ordered Sc0.5In0.5N (R-3m), neutral Sc vacancy, 28-atom supercell, elemental reference states by r²SCAN (remark: doubtful: it includes the strain energy of another functional's geometry) => defect formation enthalpy ΔHf 9.6 eV
TaVN (P4/nmm), neutral N interstitial, 24-atom cell, from the pure elements by r²SCAN => defect formation enthalpy ΔHf -1.0 eV
Cd2Ta2O7 (Fd-3m), neutral Ta vacancy, 44-atom cell, from the pure elements by SevenNet-l3i5 (machine-learned potential) => defect formation enthalpy ΔHf 16.9 eV
Ti2SiGe (Pmmm), neutral Ti vacancy (site 1 of 2), 32-atom cell, from the pure elements by PET-OMat-S (machine-learned potential) => defect formation enthalpy ΔHf 1.9 eV